Simulation summary

Si(100)-(2×1), with one OH and one H on each dimer, and every OH on the same side of the row, cell's unreacted Si-H bonds (3, held in place) around the step O-H* + HfCl4 → O-HfCl3* + HCl, 1.2 nm² cell | PBEsol Born charges (remark: not checked against measurements; rough, from few k-points) | summed infrared intensity of their stretches (before the step, field normal to the surface) 41 km/mol
α-cristobalite SiO2(101) with 4.9 single silanols per nm², cell's unreacted O-H bonds (5, held in place) around the step O-H* + RuCp2 → O-Ru(C5H5)* + CpH, 1.6 nm² cell | PBEsol Born charges (remark: not checked against measurements; rough, from few k-points) | summed infrared intensity of their stretches (before the step, field normal to the surface) 34 km/mol